Calculated properties

An In atom (bonded to 6 O; 2.68 Å from the defect) (the lower in shift of 2 such) at interstitial H (charge +1; as a hydroxyl; nearest metals In at 2.6 Å, In at 2.7 Å, In at 2.7 Å, In at 3.0 Å and In at 3.1 Å) in amorphous multicomponent oxide with In, Ga and Zn cations in a mole ratio of 4:1:1 was studied in DFT (r2SCAN) (remark: not checked against measurements; a learned potential made the glass; without the cell's charged background, about 0.2 eV higher per unit of positive charge; with the core hole its sign may differ), where its initial-state In 1s core-level shift (CLS) from the mean In binding energy in the defect-free film equals -0.14 eV and its In 1s binding energy shift in the initial-state approximation, relative to the same atom without the defect equals 0.41 eV. The 108 O atoms in indium gallium oxide (amorphous, 3 In per 1 Ga) (undefected host, quenched structure no. 5) was studied in DFT (r2SCAN) (remark: not checked against measurements; a learned potential made the glass), where its mean initial-state ΔEB(O 1s) for the 19 sites with 2 In + 1 Ga coordination (zero at the mean of all O sites) equals -0.20 eV, its mean initial-state ΔEB(O 1s) for the 5 sites with 2 In + 2 Ga coordination (zero at the mean of all O sites) equals 0.25 eV, its initial-state ΔBE(O 1s), avg. of the 13 atoms bonded to 3 In vs. avg. of all O equals -0.43 eV, its mean initial-state ΔEB(O 1s) for the 33 sites with 3 In + 1 Ga coordination (zero at the mean of all O sites) equals 0.16 eV, its initial-state ΔBE(O 1s), avg. of the 27 atoms bonded to 4 In vs. avg. of all O equals 0.08 eV and its mean initial-state ΔEB(O 1s) for the 9 sites with 1 In + 2 Ga coordination (zero at the mean of all O sites) equals 0.07 eV. Cl incorporated interstitially just under the mixed Co–Si termination of CoSi2(110) (Cl coverage of 1.2 atoms/nm², most favorable site at most 2.15 Å beneath the surface) was studied in rev-vdW-DF2 (remark: metastable, as a structure with a displaced host atom lies over 1 eV lower), where its Cl vibrational frequency (lowest of three modes, frozen lattice) equals 221 1/cm, its intermediate frequency among the three frozen-host vibrational modes of the chlorine atom equals 299 1/cm and its highest of the three vibrational frequencies of Cl (host atoms fixed) equals 394 1/cm. A Sr-for-Hf substitution neighboring an O vacancy defect in baddeleyite-type HfO2 (charge -2, on the O site with 3 Hf at 2.04 to 2.14 Å, atom: Hf with 6 O at 2.07 to 2.38 Å, 2.0 Å from the defect) was studied in PBEsol ΔSCF on r2SCAN geometries (remark: such values missed their lab check, which had only other elements; the frozen core may make Hf's shifts 10 to 20% too large), where its ΔBE(Hf 4f) vs. defect-free bulk equals -0.89 eV. the gas-phase ligand exchange TaH3Cl2 + SiH4 → TaH4Cl + SiH3Cl was studied in CCSD(T)//ωB97X-D3(BJ) (remark: not checked against measurements; the saddle lies below the separated products; its basis overbinds saddles with such heavy atoms, so the barrier is probably too low), where its enthalpy of activation at 298 K (singlet pathway, from separated reactants) equals 79.7 kJ mol⁻¹. A Cl atom (bonded to 3 W of the surface) of the adsorbed product of the step SiCl4 → SiCl3* + Cl* on bare (110)-oriented tungsten surface (θ = 0.88 nm⁻²) was studied in r2SCAN ΔSCF on r2SCAN+rVV10 geometries (remark: its lab check passed, but had no case like this; the product may have lower forms), where its binding energy of the Cl 2p3/2 photoemission line (zero at the Fermi level, calibrated using one measured line) equals 199.53 eV. Within DFT (r2SCAN), a V_O carrying 2 extra H atoms near the amorphous SiO2/orthorhombic Hf0.5Zr0.5O2(100) interface (within orthorhombic-phase Hf0.5Zr0.5O2 at a distance of 1.8 Å from interface 1) (remark: one site in one model; a metastable level in HSE06; the passivant doesn't stay bonded at the defect; the defect moves or rebonds away from this site; a nearby site is lower; a lower state of another sort isn't counted; the same calculation in HSE06 missed its lab check) is found to have a position of the +4/+2 level above the valence-band top of orthorhombic Hf0.5Zr0.5O2 of 3.14 eV. Within ωB97M-V/SMD//B3LYP-D4, the aqueous reaction H3PO4 + Sc(OH)2(NHScF2(H2O))(H2O) → ScF2(OP(O)(OH)2)(H2O) + Sc(OH)2(NH2)(H2O) (solutes in molecular (undissociated) form, 1 M in pure water, implicit solvation only) (remark: checked against only a few measurements) is found to have a ΔG_rxn at 25 °C of -94.7 kJ mol⁻¹ and a reaction electronic energy of -95.7 kJ mol⁻¹. An O atom (bonded to 2 In and 1 Ga; 2.78 Å from the defect) at an O vacancy holding two H (charge +2; as one H on metal and a hydroxyl; the missing O was bonded to 1 In, 2 Ga and 1 Zn; nearest metals Ga at 1.8 Å, Ga at 2.3 Å, In at 2.4 Å, Zn at 2.8 Å and Ga at 3.4 Å) in amorphous In-Ga-Zn oxide (In:Ga:Zn = 2:3:1) was studied in LAK on r2SCAN geometries (remark: such values missed their lab check; a learned potential made the glass), where its ¹⁷O NMR quadrupolar coupling parameter C_Q equals 4.37 MHz. tetragonal P42/nmc HfO2 co-doped with La on 3.12% of cation sites and H on 1.56% of anion sites (σ = 0, single SQS configuration, Hf31LaO63H) was studied in r2SCAN+rVV10, where its volume per cation equals 33.40 Å³. In migration by the interstitial mechanism in TiN (Fm-3m) was studied in RPBE on r2SCAN geometries (remark: not checked against measurements), where its migration barrier in all three dimensions equals 1.31 eV, its highest saddle-point energy along the In diffusion path relative to bulk In equals 15.32 eV, its energy of the true interstitial relative to the lowest-energy configuration, in which it occupies a host site equals 0.94 eV and its interstitial migration energy Em along a path that never takes a substitutional site equals 0.37 eV. Within HISS, Ga on Al's site next to interstitial H in alpha-Al2O3 (R-3c) (net spin 1 μB at charge -2 and 0 μB at charge -3, in a metastable form at charge -3) (remark: the pair isn't bound at some charges; such values missed their lab check) is found to have a Franck–Condon shift dFC in charge state -2, from the geometry of charge state -3 of 1.60 eV, a S (q = -2, from the q = -3 geometry) of 23, an effective phonon energy at charge -2, -2/-3 configuration coordinate of 61 meV, a Franck–Condon shift dFC in charge state -3, from the geometry of charge state -2 of 1.54 eV, a S (q = -3, from the q = -2 geometry) of 23 and an effective phonon energy at charge -3, -2/-3 configuration coordinate of 59 meV. the gas-phase oxygen transfer Cu(hfac) + N2O → CuO(hfac) + N2 (hfac: hexafluoroacetylacetonate) was studied in PW6B95-D3(BJ)//ωB97X-D3(BJ) (remark: the same calculation in ωB97M-V missed its lab check on activation energies; spin-contaminated; part of the path wasn't followed, so the barrier may be higher; a far lower saddle may exist), where its enthalpy of activation at 298 K (singlet pathway, from separated reactants) equals 90.4 kJ mol⁻¹. gaseous Rh(EtCp)(C2H4)2 (name: (ethylcyclopentadienyl)bis(ethylene)rhodium) was studied in binary-encounter-Bethe (BEB) theory on G0W0 levels//ωB97X-D3(BJ) (remark: not checked against measurements), where its electron-impact TICS at 8 eV equals 0.208 Å², its electron-impact TICS at 10 eV equals 1.54 Å², its electron-impact TICS at 12 eV equals 3.59 Å², its electron-impact TICS at 15 eV equals 7.90 Å², its electron-impact TICS at 20 eV equals 16.0 Å² and its electron-impact TICS at 30 eV equals 27.4 Å². Within PBE0-D3(BJ)//ωB97X-D3(BJ), the gas-phase addition Mo((CH3)3CN)2Cl2 + BH3 → MoH(BH2NC(CH3)3)((CH3)3CN)Cl2 (remark: not checked against measurements) is found to have a relative enthalpy ΔH of the singlet TS in step 2 of 2 at 298 K (separated reactants as zero) of -98.0 kJ mol⁻¹. Within PBEsol on r2SCAN geometries, iron impurity atoms dissolved in hexagonal Os (No. 194) (remark: the same calculation in r2SCAN missed its lab check on differences between solutes) is found to have an equilibrium Ea for diffusion via vacancies, from the ground-state site of 6.39 eV.